First-principles data

HSE06-D3(BJ)//r2SCAN+rVV10 gives the reaction Co(C5H5)* + H2 → CoH(C5H5)* + H* (with that H on an atom that held the fragment) on cobaltocene-exposed amorphous HfO₂ (6.7 OH·nm⁻²) carrying O-Co(C₅H₅)* from reaction with O-H*, with CpH released (1.19 nm² cell) (remark: not checked against measurements; one patch of a glass that a learned potential made; the precursor's own reaction is doubtful; the reference surface relaxed to a lower form) an activation barrier from the adsorbed state of 0.81 eV, a transition-state energy referenced to the reactants at infinite separation of 0.72 eV and an energy change from isolated reactants to adsorbed products, surface annealed of 0.26 eV.
rev-vdW-DF2//r2SCAN+rVV10 gives the reaction Ru(tmm)(CO)3 → Ru(tmm)(CO)2* + CO* (Ru(tmm)(CO)3 = tricarbonyl(trimethylenemethane)ruthenium) at a full inhibitor layer of p-toluidine (bound by toluidine → C7H8N* + ½ H2; 4.0 per nm²), less one molecule per cell, on clean Cu(111) surface (1.48 nm² cell) (remark: not checked against measurements; the inhibitors move aside, over an unknown barrier) a ΔE_rxn (separated reactants → adsorbed products) of -0.39 eV.
transition-state theory on optB88-vdW//r2SCAN+rVV10 predicts that H2O adsorbed on a full inhibitor layer of 1,3-dimethylimidazol-2-ylidene (bound by IMe → C5H7N2* + ½ H2; 3.4 per nm²) on clean W(110) surface (1.48 nm² cell, gas at 10 Pa) (remark: r2SCAN+rVV10 missed its lab check on layers' densities and losses) has a log10(equilibrium coverage) of the molecularly adsorbed species at 250 °C, as a fraction of sites and with reactions neglected of -7.6.
transition-state theory on rev-vdW-DF2//r2SCAN+rVV10 gives the reaction O-H* + Hf(MeCp)2Me(OMe) → O-Hf(MeCp)2(OMe)* + CH4 (Hf(MeCp)2Me(OMe) = methoxo(methyl)bis(methylcyclopentadienyl)hafnium) on α-cristobalite SiO₂(101) with 4.9 Q³ silanols per nm² (1.63 nm² cell, gas at 10 Pa) (remark: this method missed its lab check on sticking probabilities; an upper limit; with estimated vibrations) a log10 of the rate constant from the adsorbed state in s⁻¹ at 250 °C of 2.6.
optB88-vdW//r2SCAN+rVV10 predicts that bis(cyclopentadienyl)nickel adsorbed on a full inhibitor layer of butanethiol (bound by BuSH → C4H9S* + ½ H2; 5.6 per nm²), less one molecule per cell, on bare TiN(100) (1.78 nm² cell) (remark: not checked against measurements; the reference layer relaxed to a lower form) has a ΔE_ads for the molecularly adsorbed state (negative = stable) of -0.65 eV.
optB88-vdW//r2SCAN+rVV10 predicts that the reaction Ru(tmm)(CO)3 → Ru(tmm)(CO)2* + CO* (Ru(tmm)(CO)3 = tricarbonyl(trimethylenemethane)ruthenium) at a full inhibitor layer of (3-aminopropyl)triethoxysilane (bound by APTES → SiC9H22NO3* + ½ H2; 1.3 per nm²) on clean Ru(0001) surface (1.57 nm² cell) (remark: not checked against measurements; the inhibitors move aside, over an unknown barrier) has a ΔE_rxn (separated reactants → adsorbed products) of -2.84 eV.
optB88-vdW//r2SCAN+rVV10 predicts that the reaction O-[C4H12NSi]* + MoCl5 → O-MoCl4* + [C4H12NSi]Cl at a full inhibitor layer of bis(dimethylamino)dimethylsilane (bound by SiMe2(NMe2)2 + H* → SiC4H12N* + C2H7N; 2.0 per nm²) on β-Si₃N₄(0001) with 6.0 × 10¹⁴ cm⁻² OH and 6.0 × 10¹⁴ cm⁻² NH (1.50 nm² cell) (remark: not checked against measurements; the slab has a lower form) has a ΔE_rxn (separated reactants → adsorbed products) of 0.12 eV.
ωB97M-V//r2SCAN+rVV10 gives H2 adsorbed on hydroxylated monoclinic ZrO2(-111), with 4.5 bridging OH per nm², carrying the product of Ru(C6H6)(chd) → Ru(C6H6)* + chd (1.33 nm² cell) (remark: not checked against measurements) a ΔE_ads for the molecularly adsorbed state (negative = stable) of -0.20 eV.